Computed values

| crystal | space group | case | functional | remark | result |
|---|---|---|---|---|---|
| AlPd8 | I4/mmm, #139 | - | r2SCAN | doubtful | density of states within about 0.2 eV of the Fermi level 0.998 states/eV per atom |
| Mo2W3Ta3 | Immm, #71 | uniaxial [001] strain of -2.4% | PBEsol | - | density of states within about 0.2 eV of the Fermi level 0.470 states/eV per atom; energy relative to the unstrained cell 8.922 meV/atom; uniaxial stress, positive in tension -7.340 GPa |
| ZrGa2-type Al2Ti | - | biaxially strained by +2.25% in the (100) plane | N12 | - | density of states within about 0.2 eV of the Fermi level 0.440 states/eV per atom; energy relative to the unstrained cell 9.384 meV/atom; mean in-plane stress, positive in tension 4.563 GPa |
| CdAu2GeSe4 | Amm2, #38 | - | PBEsol+D3(BJ) | - | density of states within about 0.2 eV of the Fermi level 0.433 states/eV per atom |
| HfTiCu | P4/nmm | +0.75% biaxial strain in the (110) plane | PBEsol | - | density of states within about 0.2 eV of the Fermi level 0.613 states/eV per atom; energy relative to the unstrained cell 1.042 meV/atom; mean in-plane stress, positive in tension 1.428 GPa |
| CuNi5Mn2 | I4/mmm | - | rMS-RPBEl | - | density of states within about 0.2 eV of the Fermi level 0.681 states/eV per atom; spin polarisation near the Fermi level -29.03 %; largest spin moment on one atom 3.584 μB |
| Al6CrTa | P4/mmm, #123 | - | LDA | - | density of states within about 0.2 eV of the Fermi level 0.334 states/eV per atom; spin polarisation near the Fermi level 41.58 %; largest spin moment on one atom 1.142 μB; magnetocrystalline anisotropy (positive for an easy axis) 0.010 meV/atom; magnetocrystalline anisotropy per volume (positive for an easy axis) 0.106 MJ/m³; orbital moment of the most magnetic element 0.003 μB |
| Ir3Cu5Rh | Imm2, #44 | - | r2SCAN | - | density of states within about 0.2 eV of the Fermi level 1.027 states/eV per atom |
| Ir3Ru | Pm-3m, #221 | - | MS-B86bl | - | density of states within about 0.2 eV of the Fermi level 0.897 states/eV per atom |
| InAu2Sc3 | P4/mmm, #123 | - | r2SCAN | - | density of states within about 0.2 eV of the Fermi level 0.658 states/eV per atom; shear modulus (Hill average) 36.96 GPa; Young's modulus (Hill average) 98.26 GPa; elastic constant C11 132.0 GPa; elastic constant C12 76.51 GPa; elastic constant C13 84.10 GPa |
| V2ZrHfN4 | R3m, #160 | - | LDA | - | density of states within about 0.2 eV of the Fermi level 0.609 states/eV per atom |
| Ta3W | Immm | +1.8% shear strain between [100] and [010] | HSE06 | - | density of states within about 0.2 eV of the Fermi level 0.739 states/eV per atom; mean Fermi velocity 5.779 10⁵ m/s; energy relative to the unstrained cell 1.134 meV/atom; shear stress 1.188 GPa |
| Ag3Nb | P4/nmm, #129 | - | PBEsol | - | density of states within about 0.2 eV of the Fermi level 0.442 states/eV per atom |
| InCo2Fe | P4/mmm, #123 | - | rMS-RPBEl | - | density of states within about 0.2 eV of the Fermi level 0.499 states/eV per atom; mean Fermi velocity 3.601 10⁵ m/s; spin polarisation near the Fermi level -20.64 %; largest spin moment on one atom 2.908 μB |
| InWCa2O6 | Fm-3m, #225 | at 2 GPa | TM | doubtful: the average over energy may be far from the value at the Fermi level itself, and can even change the other way | density of states within about 0.2 eV of the Fermi level 0.712 states/eV per atom |
| NbCo7 | Fm-3m | - | r2SCAN | - | density of states within about 0.2 eV of the Fermi level 0.753 states/eV per atom; spin polarisation near the Fermi level -75.19 %; largest spin moment on one atom 2.054 μB |
| Bi2PdBa | Cmcm, #63 | in the BaPdSb2 lattice | HSE06 | - | density of states within about 0.2 eV of the Fermi level 0.262 states/eV per atom |
| Mo4Hf3 | I4/mmm, #139 | - | r²SCAN-L | - | density of states within about 0.2 eV of the Fermi level 1.331 states/eV per atom |
| Pt2CoGe4 | C2/m, #12 | - | r2SCAN | - | density of states within about 0.2 eV of the Fermi level 0.317 states/eV per atom |
| MoSrS3 | Pm-3m, #221 | at 6 GPa | BEEF-vdW | - | density of states within about 0.2 eV of the Fermi level 0.507 states/eV per atom |
| BiI | Pm-3m | - | rev-vdW-DF2 | - | density of states within about 0.2 eV of the Fermi level 0.865 states/eV per atom; mean Fermi velocity 7.463 10⁵ m/s; energy relative to the C2/m structure 488.5 meV/atom |
| Pd2PtSc | P4/mmm, #123 | - | r²SCAN+SOC | - | density of states within about 0.2 eV of the Fermi level 0.698 states/eV per atom |
| ScSbS | P4/nmm, #129 | uniaxial [001] strain of +3% | AM05 | - | density of states within about 0.2 eV of the Fermi level 0.127 states/eV per atom |
| MoNaF6 | Fm-3m, #225 | - | r²SCAN+rVV10 | doubtful: the average over energy may be far from the value at the Fermi level itself, and can even change the other way | density of states within about 0.2 eV of the Fermi level 0.972 states/eV per atom |